Calculations on neutral Al_Ag in Ti2AgAl3 (P3m1) (supercell size: 24 atoms, reference: pure elements) with PET-MAD-S 1.6 (machine-learned potential) yield a defect formation energy of 0.21 eV.